crystal & space group & case & method & remark & surface energy [J m-2] \\
\hline
CsYMnBr$_{6}$ & #149 & (11$\bar{2}$0) surface, film 7.0 angstroms in thickness & MACE-MPA-0 (machine-learned potential) & - & 0.08 \\
Ti$_{3}$B$_{3}$N & #63 & (001) surface, film 6.0 angstroms in thickness & DFT-HSE06 & doubtful: it includes the strain energy of another functional's geometry & 3.51 \\
La$_{6}$SbTe$_{3}$S$_{2}$ & #12 & (010) surface, film 13.0 angstroms in thickness & BEEF-vdW & doubtful: it includes the strain energy of another functional's geometry & 0.86 \\
Nb$_{5}$S$_{4}$ & #87 & (101) surface, film 9.3 angstroms in thickness & DFT-PBEsol & - & 1.71 \\
rocksalt dysprosium monoselenide & - & (001) surface, film 11.5 angstroms in thickness & DFT-r2SCAN & - & 0.52 \\
TiRuFeGe & #216 & (110) surface, film 6.2 angstroms in thickness & r2SCAN+rVV10 & doubtful & 2.50 \\
PtCu$_{2}$ & #164 & (10$\bar{1}$0) surface, film 4.6 angstroms in thickness & HSE12s & doubtful: it includes the strain energy of another functional's geometry & 1.77 \\
MgPdGa & #189 & (10$\bar{1}$0) surface, film 8.5 angstroms in thickness & SOGGA & doubtful: it includes the strain energy of another functional's geometry & 1.28 \\
Np$_{2}$NSb & #166 & (11$\bar{2}$0) surface, film 10.0 angstroms in thickness & DFT (LDA) & doubtful: it includes the strain energy of another functional's geometry & 1.42 \\
Mg2AuGaSe4 & I-42m & (100) surface, 8.9 Å film & DFT (LDA) & doubtful: it includes the strain energy of another functional's geometry & 0.79 \\
Pt$_{6}$Ni$_{5}$P & #71 & (001) surface, film 11.5 angstroms in thickness & DFT-r2SCAN & - & 2.03 \\
Sc$_{6}$S$_{5}$ & #12 & (110) surface, film 5.2 angstroms in thickness & r2SCAN+D3(BJ) & - & 1.43 \\